First-principles data

formula	space group	system	theory	remark	result
rutile germanium oxide	-	diffusion of the W_Ge-V_Ge complex, path: the lowest for long-range travel along one line, charge -2	r2SCAN	not checked against measurements	activation barrier for hopping 4.62 eV; activation volume for migration (positive when the barrier increases with pressure) 7.7 Å3; biaxial strain sensitivity of the activation energy for migration, (001) plane, tension positive -136 meV/%; strain sensitivity of the diffusion (migration) barrier, ∂Em/∂ε, uniaxial stress along [100], tension positive -36 meV/%
the reaction SiH3Cl* → SiH3* + Cl* on Si-terminated TaSi2(10-12) precovered with 7.9 CH3 per nm²	-	1.53 nm² cell	harmonic transition-state theory on optB88-vdW//rev-vdW-DF2	the same calculation in rev-vdW-DF2 missed its lab check on clean surfaces' barriers; the surface itself rearranges; the layer has a lower arrangement that the search missed; the barrier may be far too high, as the path may not begin at the reactant's lowest pose; the saddle has no imaginary mode on a rigid slab; further bonds break past the saddle	log10 of the reverse rate coefficient in s⁻¹ per surface site at 300 °C, for unit coverages of the reacting species -2.9
amorphous In2O3	-	In atom (bonded to 5 O and 1 H; to 5 O without the defect; 2.38 Å from the defect) at an O vacancy holding one H (charge -1; as H on metal; the missing O was bonded to 3 In; nearest metals In at 1.7 Å, In at 1.9 Å, In at 2.2 Å, In at 3.3 Å and In at 3.7 Å)	HSE06 on r2SCAN geometries	such values missed their lab check, which had only other elements; a learned potential made the glass; the structure isn't a minimum in HSE06; it may ionize in a larger cell; metals trap two of the electrons, and in HSE06 such forms are almost never as stable as charge +1	¹¹⁵In NMR quadrupolar coupling parameter C_Q 279 MHz
CoSi2	Fm-3m	Ca on Si's site	PBEsol on r2SCAN geometries	not checked against measurements	heat of solution of calcium (references: bulk Ca and bulk Si) 3.02 eV
interstitial Nb inside the layer in free-standing monolayer 2H-WSe2	-	-	rev-vdW-DF2	the same atoms are lower as another defect; not checked against measurements	ΔHf(q = 0) vs bcc Nb 4.66 eV
added Zn atom in a-MgSiO₃	-	Fermi level at mid-gap	HSE06 on r2SCAN geometries	not checked against measurements; a learned potential made the glass	most stable charge state 2 e
bare Rh(111) substrate	-	ordered monolayer of the carboxylic acid C13H10O2 (R-COOH → RCOO* + ½ H2, R = biphenyl-4-yl), 4.6 molecules per nm², 2 per cell	rev-vdW-DF2	not checked against measurements	average reaction energy per adsorbate (uncoated surface and gas as reference, negative = favourable) -1.51 eV; grafting energy per unit area from the vapour onto the ungrafted surface (negative = favourable) -6.9 eV/nm²; work function of the bare surface 5.46 eV
SiO₂(101) (α-cristobalite, 4.9 single silanols/nm²)	-	reaction OH* + EtOH → OEt* + H2O (surface group's replacement), 1.63 nm² cell	transition-state theory on r2SCAN+rVV10	not checked against measurements	log_10 r for barrier crossing from the gas phase (r in s⁻¹ per unoccupied site, p = 1 Torr, T = 100 °C) -7.4; log_10 r for barrier crossing from the gas phase (r in s⁻¹ per unoccupied site, p = 1 Torr, T = 200 °C) -5.8; log_10 r for barrier crossing from the gas phase (r in s⁻¹ per unoccupied site, p = 1 Torr, T = 300 °C) -4.7; log_10 r for barrier crossing from the gas phase (r in s⁻¹ per unoccupied site, p = 1 Torr, T = 400 °C) -4.0; log_10 k(100 °C) for barrier crossing by the adsorbed reactant (k in s⁻¹) -6.4; log_10 k(200 °C) for barrier crossing by the adsorbed reactant (k in s⁻¹) -2.5
In_Al defect near the interface between amorphous Al₂O₃ and the amorphous In₃GaZn₂O₈ beneath it	-	1.1 Å into the amorphous Al2O3 from interface 2, at a site bonded to 4 O	r2SCAN	one site in one model; shallow levels aren't counted	stable defect charge from VBM to CBM of amorphous In₃GaZn₂O₈ 0.00 e
cubic TiC (titanium(IV) carbide)	Fm3̄m	(210) slab, 15.5 Å slab, relaxed in the 1×1 cell, cut between atomic planes 0.97 Å apart, with Ti and C outermost on both sides, for the Ti atom 1.04 Å below the outermost atom	r2SCAN	may depend on the slab's thickness	atomic displacement along the outward surface normal from the bulk-truncated position -0.11 Å; lateral atomic relaxation from the bulk-truncated position 0.07 Å; Bader effective charge Q 1.72 e; shortest titanium-carbon distance 2.013 Å
a free-standing (001) film of 6 cation layers cut from antipolar orthorhombic (Pbca) HfO2	-	indexed on a 10.0 × 5.2 × 5.0 Å cell, at -1.5% biaxial strain, bare	PBEsol on r2SCAN+rVV10 geometries	not checked against measurements; it may have no barrier to the lower form; only metastable	surface energy γ (mean of both faces, relative to the equally strained crystal) 1.81 J/m^2; energy relative to the unstrained bulk monoclinic (P21/c) phase 542.1 meV per cation; abs. face-to-face vacuum-level offset 0.00 eV
zinc-blende gallium monophosphide	F4̄3m	O_P-V_Ga complex, charge -1, spin 1/2, about C1 symmetry, nucleus: P with 3 Ga at 2.33 to 2.37 Å, with the most spin	r2SCAN on HSE06 geometries	-	spin density integrated over the atom's Voronoi cell 0.366 electrons
bare Al(111) substrate	-	ordered monolayer of the thiol C7H8S (R-SH → RS* + ½ H2, R = benzyl), 3.63 molecules per nm², 1 per cell	BEEF-vdW on rev-vdW-DF2 geometries	not checked against measurements	work function of the bare surface 4.29 eV
amorphous Ga-Zn mixed oxide with a molar Ga-to-Zn ratio of 1:1	-	Zn atom (with a share of the trapped electrons; neighbours O at 1.98, 1.98 and 2.28 Å; nearest metal Ga at 2.38 Å; 2.39 Å from the defect) at interstitial H (charge -1; as a hydroxyl; nearest metals Ga at 2.3 Å, Zn at 2.4 Å, Zn at 2.6 Å, Zn at 2.7 Å and Zn at 2.9 Å)	HSE06 on r2SCAN geometries	such values missed their lab check; a learned potential made the glass; metals trap two of the electrons	nuclear quadrupole coupling constant C_Q of ⁶⁷Zn 27.9 MHz; electric field gradient asymmetry parameter 0.69
cubic C (carbon)	Fd3̄m	Pd_C, net spin 3 μB at charge -1 and 2 μB at charge -2	DD-r2SCAN	such values missed their lab check	energy released on relaxing charge state -1 from the equilibrium geometry of charge state -2 to its own 0.17 eV; mean number of phonons emitted (Huang–Rhys factor) on relaxing in charge state -1 from the charge -2 geometry 4.7; effective harmonic phonon energy of the q = -1 potential energy curve in the -1/-2 configuration coordinate diagram 36 meV; energy released on relaxing charge state -2 from the equilibrium geometry of charge state -1 to its own 0.18 eV; mean number of phonons emitted (Huang–Rhys factor) on relaxing in charge state -2 from the charge -1 geometry 4.7; effective harmonic phonon energy of the q = -2 potential energy curve in the -1/-2 configuration coordinate diagram 37 meV
rutile TiO2	P42/mnm	Re on Ti's site	DD-RSH-CAM	this charge state isn't settled	distance between Re and its nearest neighbor O in the +3 charge state 1.83 Å; rhenium displacement from the lattice site in the +3 charge state 0.01 Å; distance between Re and its nearest neighbor O in the +2 charge state 1.85 Å; rhenium displacement from the lattice site in the +2 charge state 0.00 Å; distance between Re and its nearest neighbor O in the +1 charge state 1.91 Å; rhenium displacement from the lattice site in the +1 charge state 0.00 Å
the reaction H2O* + I* → HI* + OH* on Al/Cu-terminated η2-CuAl(001) (axes b < c < a)	-	-	r2SCAN+rVV10//rev-vdW-DF2	the same calculation in rev-vdW-DF2 missed its lab check; a lower minimum lies just before the saddle	transition-state energy relative to the separately adsorbed reactants 1.18 eV
diamond (Fd-3m) with Sn on 3.12% of the C sites (5.5×10²¹ cm⁻³)	-	periodic array of neutral dopants, at the undoped r2SCAN lattice, no spin-orbit coupling	LAK on r2SCAN geometries	not checked against measurements	EV(doped) − EV(undoped) with the host cores aligned 0.863 eV; Bloch character retained by the valence band edge 60 %; Sn contribution to the valence band maximum 18 %; EC(doped) − EC(undoped) with the host cores aligned -0.002 eV; unfolded spectral weight of the conduction band minimum 81 %; fraction of the conduction band edge state on tin 7.1 %
tetragonal SrTiO₃(001) with a TiO₂ top layer, initially bare, after 9.9 HCl per nm² are adsorbed	-	1.21 nm² cell	r2SCAN+rVV10	a rebuilt layer, which a real surface needn't reach	shift of the vacuum level from the unmodified surface, relative to the potential deep in the slab 1.73 eV
the second transition state in the aqueous cleavage of the Ga-P bond of Ga(OH)2(H2O)-PH2 (a cluster model of GaP) by water	-	1 further explicit water, in pure water, hydrolysis; at this point: Ga-P breaks	ωB97M-V/SMD//B3LYP-D4	-	Ga-P Wiberg bond order (bond to the leaving group) 0.17; partial charge on the central Ga from IAO population analysis 1.32 e; IAO charge on the leaving P 0.10 e
3-atom indium nucleus on the clean GaAs(110) surface	-	lowest form found, unreacted with the surface	PBEsol	the same calculation in r2SCAN+rVV10 missed its lab check; the flat form isn't level	energy per atom to break the cluster up completely into isolated adatoms on the surface 0.27 eV; E_detach (one atom to an isolated adatom) 0.43 eV; mean adsorption energy per atom relative to free atoms (positive = exothermic) 2.34 eV
cubic Y2O3	Ia-3	N on O's site next to N on O's site, charge -1, spin 1/2, about C2 symmetry, nucleus: O with 4 Y at 2.28 to 2.32 Å, 4.59 Å from the atom with the most spin, mean of 2 alike	PBEsol on HSE06 geometries	this charge is never the stable one	¹⁷O isotropic hyperfine coupling constant -4.31 MHz; axial component of the ¹⁷O hyperfine tensor, (A∥ − A_iso)/2 -2.11 MHz; ¹⁷O quadrupole coupling constant -0.70 MHz; spin density integrated over the atom's Voronoi cell 0.014 electrons
supported Ag_2 cluster on 1L SnS₂ (1T polytype)	-	lowest form found, unreacted with the surface	rev-vdW-DF2	the same calculation in r2SCAN+rVV10 missed its lab check	energy per atom to break the cluster up completely into isolated adatoms on the surface -0.18 eV; E_detach (one atom to an isolated adatom) -0.36 eV; energy per atom relative to the bulk metal 1.24 eV; mean adsorption energy per atom relative to free atoms (positive = exothermic) 1.53 eV
SiH₂I₂* → SiHI₂* + H* on the Si-terminated tetragonal MoSi₂(112) surface with 9.7 CO/nm² preadsorbed	-	1.24 nm² cell	rev-vdW-DF2	this method missed its lab check on clean surfaces' barriers; the layer has a lower arrangement that the search missed; the surface itself rearranges; counts from the reactant's rearranged layer; the top may be too high, as its layer is in a higher form than the reactant's; may include a further rebuilding of the surface; the clean surface was searched harder than the layer; it binds differently on the clean surface	transition-state energy relative to that on the clean surface, both referenced to the gas phase 3.50 eV
added Mg atom in a-Zn₂SiO₄	-	charge +2, Fermi level at mid-gap, mean over cells' lowest sites	r2SCAN	not checked against measurements; a learned potential made the glass	E_sol (ref. bulk Mg) -4.15 eV; E_sol (ref. free Mg atom) -5.86 eV
reaction GeH₂(GeH₃)-GeH₃ + H2O (Ge-Ge cleavage, aqueous, Ge cluster model)	-	1 further explicit water, in pure water, direct path with no adduct	ωB97M-V/SMD//B3LYP-D4	this method missed its lab check	electronic energy change on forming the reactant complex from the isolated reactants -17.9 kJ mol⁻¹; electronic energy of the transition state relative to the separated reactants (Ge-O forms, Ge-Ge breaks and H transfer) 156.0 kJ/mol; electronic energy of the post-reactive complex measured from the reactants at infinite separation 7.5 kJ mol⁻¹
rocksalt-structured AlN with 8.33% of its cation sites taken by Sr and 8.33% by Si	-	stress-free, one quasi-random Al40Sr4Si4N48 cell	HSE06 on r2SCAN+rVV10 geometries	this method missed its lab check	calculated bandgap energy (counting any defect levels) 4.44 eV
Cl transfer to the surface (SiH₃Cl* → SiH₃* + Cl*) on the Si-terminated NbSi₂(101̄2) slab with a preadsorbed I layer of 5.2 atoms nm⁻²	-	1.53 nm² cell	harmonic transition-state theory on RPBE//rev-vdW-DF2	the saddle has no imaginary mode on a rigid slab; the surface itself rearranges; the layer rearranges into a higher form than its reference, and a lower one may exist	log10(reaction probability per collision from the gas) at 300 °C, site blocking by the layer ignored -12.1
rutile TiO₂ supercell (16 formula units) with 1 V substituting for Ti and 1 N for O	-	lowest arrangement found, stress-free, space group Cm	DD-PBE0 on r2SCAN+rVV10 geometries	not checked against measurements	calculated bandgap energy 2.77 eV
Ga dangling bond (backed by three N) with added NH2 near the interface of HfO2 on GaN(0001)	-	0.7 Å into the GaN from interface 1, the Ga face, (0001), of GaN against HfO2	HSE06	one site in one model; a lower structure may be missing; the passivant also bonds to other atoms; its depth differs with its charge; this method missed its lab check	ε(+2/0) − E_VBM, GaN 0.81 eV
cleavage of Si(OH)₃-SiH₂BH₃⁻ at its Si-Si bond by OH⁻ in water, as a cluster model for boron-doped silicon	-	3 further explicit waters, etchant at 1 mol/L, associative path	ωB97M-V/SMD//B3LYP-D4	this method missed its lab check; continuum solvation is poor at so high a charge	Gibbs free energy of the reactant complex relative to the separated reactants at 25 °C -2.6 kJ mol⁻¹; free energy of the Si–O bond-forming transition state TS1 relative to the isolated reactants at 25 °C 49.9 kJ mol⁻¹; free energy ΔG of the reaction intermediate referenced to infinitely separated reactants (adduct, 25 °C) 37.2 kJ mol⁻¹; ΔG(separated reactants → TS2) at 25 °C (H transfer with Si–Si bond breaking) 77.9 kJ mol⁻¹; free energy of the product complex with respect to the isolated reactants at 25 °C -120.1 kJ mol⁻¹
HfF₄(1̄11) slab	-	reaction Hf(Me2amd)3* + F* → Hf vacancy + HfF(Me2amd)3(g) (Me2amd = N,N'-dimethylacetamidinate) at a top Hf atom (originally bonded to 6 F), 1.78 nm² cell	rev-vdW-DF2//r2SCAN+rVV10	not checked against measurements; a state may be metastable	etch product desorption energy 2.80 eV